Mo₂WTaN₄ (space group P3̄m1), neutral H in an interstitial position, 32-atom host supercell, chemical potentials taken from the elemental phases by HSE (remark: doubtful: it includes the strain energy of another functional's geometry) -> energy of formation 1.50 eV